DFT results

NiCoSi<sub>4</sub> (C2/m), (100) facet, film thickness 6.2 Å
functional: DFT-PBEsol
mean nearest-neighbour (NN) spacing: 2.269 angstrom
extent of the slab's atomic coordinates along the surface normal: 4.416 angstrom
min. internuclear distance: 2.246 angstrom

ordered Ga<sub>0.8</sub>Al<sub>0.2</sub>As (I-4), (100) facet, film thickness 9.0 Å
functional: DFT-PBEsol
mean nearest-neighbour (NN) spacing: 2.506 angstrom
extent of the slab's atomic coordinates along the surface normal: 7.847 angstrom
min. internuclear distance: 2.451 angstrom

AlMg (P2/m), (001) facet, film thickness 15.1 Å
functional: DFT-PBEsol
mean nearest-neighbour (NN) spacing: 2.875 angstrom
extent of the slab's atomic coordinates along the surface normal: 12.84 angstrom
min. internuclear distance: 2.775 angstrom

MoSeS (C2/m), 2D sheet, 2 ML
functional: r2SCAN+D3(BJ)
mean nearest-neighbour (NN) spacing: 2.441 angstrom
z<sub>max</sub> − z<sub>min</sub> of the atomic positions: 9.856 angstrom
average interlayer spacing: 6.437 angstrom

TiP-type HfP (P6<sub>3</sub>/mmc), (11-20) facet, film thickness 7.3 Å
functional: DFT (r2SCAN)
mean nearest-neighbour (NN) spacing: 2.507 angstrom
extent of the slab's atomic coordinates along the surface normal: 5.941 angstrom
min. internuclear distance: 2.455 angstrom

vacancy-ordered double perovskite Cs<sub>2</sub>TeCl<sub>6</sub>, (111) facet, film thickness 12.5 Å
functional: DFT-PBE
mean nearest-neighbour (NN) spacing: 2.824 angstrom
extent of the slab's atomic coordinates along the surface normal: 9.253 angstrom
min. internuclear distance: 2.554 angstrom

TiZnTe₄ (P2/m), (100) facet, 5.9 Å thick layer
functional: DFT-PBEsol
mean nearest-neighbour (NN) spacing: 2.669 angstrom
extent of the slab's atomic coordinates along the surface normal: 3.765 angstrom
min. internuclear distance: 2.613 angstrom

Ni<sub>2</sub>CoFe<sub>2</sub> (I4mm), (110) facet, film thickness 3.5 Å
functional: DFT-PBEsol
mean nearest-neighbour (NN) spacing: 2.371 angstrom
extent of the slab's atomic coordinates along the surface normal: 1.748 angstrom
min. internuclear distance: 2.292 angstrom